DFT results

At the DFT-r2SCAN level, Zn2Au2Mg2Ca in R-3m shows a resistivity times mean free path along worst axis of 18.0 ×10⁻¹⁶ Ω m². At the DFT-r2SCAN level, AuCu6Pt3 in P21/m shows a resistivity times mean free path along worst axis of 13.9 ×10⁻¹⁶ Ω m². At the DFT-r2SCAN level, Pd7MgSe2 in I4/mmm shows a resistivity times mean free path along worst axis of 15.1 ×10⁻¹⁶ Ω m². At the DFT-r2SCAN level, Pr2Pt2In in P4/mbm shows a resistivity times mean free path along worst axis of 16.6 ×10⁻¹⁶ Ω m². At the DFT-r2SCAN level, Sn8In3Ba3 in Immm shows a resistivity times mean free path along worst axis of 38.1 ×10⁻¹⁶ Ω m². According to DFT-r2SCAN, Zn3Pt2RhZr3 in P-62m has a resistivity times mean free path along worst axis of 19.0 ×10⁻¹⁶ Ω m². At the DFT-r2SCAN level, Sn3Mg4 in Immm shows a resistivity times mean free path along worst axis of 12.7 ×10⁻¹⁶ Ω m². According to DFT-r2SCAN, Al8Sc3Ca in R3m has a resistivity times mean free path along worst axis of 18.0 ×10⁻¹⁶ Ω m². At the DFT-r2SCAN level, Sn8AlLa4 in Pmm2 shows a resistivity times mean free path along worst axis of 173 ×10⁻¹⁶ Ω m². At the DFT-r2SCAN level, Co2Ta2Mg in P4/mbm shows a resistivity times mean free path along worst axis of 34.7 ×10⁻¹⁶ Ω m². At the DFT-r2SCAN level, VZrP in Pnma shows a resistivity times mean free path along worst axis of 26.4 ×10⁻¹⁶ Ω m². According to DFT-r2SCAN, AgPtMg2 in Pmmm has a resistivity times mean free path along worst axis of 11.8 ×10⁻¹⁶ Ω m². At the DFT-r2SCAN level, ZnCu4Y2Ge3 in P-4m2 shows a resistivity times mean free path along worst axis of 20.9 ×10⁻¹⁶ Ω m². According to r2SCAN+rVV10, RhSr4I3 in P2/c has a resistivity times mean free path along worst axis of 133 ×10⁻¹⁶ Ω m². At the DFT-r2SCAN level, InPt2Mg3La3 in P-62m shows a resistivity times mean free path along worst axis of 39.0 ×10⁻¹⁶ Ω m². At the DFT-r2SCAN level, ZnPt3Mn2 in P4/mmm shows a resistivity times mean free path along worst axis of 36.8 ×10⁻¹⁶ Ω m². At the DFT-r2SCAN level, Mg2Ca13 in P-1 shows a resistivity times mean free path along worst axis of 23.2 ×10⁻¹⁶ Ω m². At the DFT-r2SCAN level, Sr3Zn3Si2 in Cmcm shows a resistivity times mean free path along worst axis of 59.7 ×10⁻¹⁶ Ω m². At the DFT-r2SCAN level, Zr3Co7Cu2 in R-3m shows a resistivity times mean free path along worst axis of 23.7 ×10⁻¹⁶ Ω m² and a spin polarisation of current of 18 %. According to DFT-r2SCAN, SnLa2 in I4/mmm has a resistivity times mean free path along worst axis of 52.2 ×10⁻¹⁶ Ω m². According to DFT-r2SCAN, In4Ba9H in I4/m has a resistivity times mean free path along worst axis of 43.9 ×10⁻¹⁶ Ω m² and a spin polarisation of current of -7 %. At the DFT-r2SCAN level, Ru5NbZr4 in P4/mmm shows a resistivity times mean free path along worst axis of 27.4 ×10⁻¹⁶ Ω m² and a spin polarisation of current of -2 %. According to r2SCAN+rVV10, PdNi3Te8 in C2/m has a resistivity times mean free path along worst axis of 19.2 ×10⁻¹⁶ Ω m². At the DFT-r2SCAN level, NiCrTi2 in P4/mmm shows a resistivity times mean free path along worst axis of 11.9 ×10⁻¹⁶ Ω m² and a spin polarisation of current of -19 %.